Simulation summary

SiF3I adsorbate on CoSi2(111), Si-terminated was studied in detailed balance with unit sticking on rev-vdW-DF2 (remark: this method missed its lab check on binding energies), where its log10 k_des (s⁻¹) at 200 °C equals 13.3, its log10 k_des (s⁻¹) at 300 °C equals 13.7 and its log10 k_des (s⁻¹) at 400 °C equals 14.0.
The mean line of the regular N atoms inside the electrode in a stack of TiN(001)/m-ZrO2(010)/TiN(001) (+5.5 O/nm²) was studied in LAK ΔSCF on r2SCAN geometries (remark: one small model of the interface), where its N 1s BE (vs. EF, calibrated to one measured line) equals 397.12 eV.
the gas-phase reaction Si(nPr)(OMe)3 → SiH(nPr)(OMe)2 + HCHO was studied in transition-state theory on ωB97M-V//PBE0-D3(BJ) (remark: not checked against measurements), where its log10 of the high-pressure-limit unimolecular rate constant k∞ in s⁻¹ at 200 °C equals -21.4, its log10 of the high-pressure-limit unimolecular rate constant k∞ in s⁻¹ at 300 °C equals -15.4 and its log10 of the high-pressure-limit unimolecular rate constant k∞ in s⁻¹ at 400 °C equals -11.2.
the ring opening of cyclic C6* to a C6* chain on the Ir(211) surface (chain-C6: a chain of bare carbon atoms, ring-C6: a ring of bare carbon atoms) was studied in rev-vdW-DF2, where its length of the breaking C-C bond at the TS equals 1.89 Å, its imaginary frequency of the transition state (magnitude, rigid slab) equals 354 cm⁻¹, its Bader charge on the adsorbate in the transition state (net) equals -1.19 e and its E_ZPE(TS) − E_ZPE(IS) equals -0.07 eV.